Simulation summary

Within PBEsol, In3AlN4 (R3m) is found to have an isotropic shear modulus μ (Hill approximation) of 59.97 GPa, a modulus of elasticity (Hill average) of 158.4 GPa, a C11 of 240.6 GPa, a C12 of 101.4 GPa, a C13 of 87.99 GPa and a C33 of 292.9 GPa. Fe3CoNi8 (#10) was studied in EAM (force field), where its isotropic shear modulus μ (Hill approximation) equals 68.24 GPa and its modulus of elasticity (Hill average) equals 179.2 GPa. Within r²SCAN, TlAlSb2 (#115) is found to have an isotropic shear modulus μ (Hill approximation) of 23.35 GPa, a modulus of elasticity (Hill average) of 59.62 GPa, a C11 of 81.16 GPa, a C12 of 20.42 GPa, a C13 of 33.30 GPa and a C33 of 63.69 GPa. Within PET-OMat-S (machine-learned potential), FeCo3B4 (#6) is found to have an isotropic shear modulus μ (Hill approximation) of 144.9 GPa and a modulus of elasticity (Hill average) of 372.9 GPa.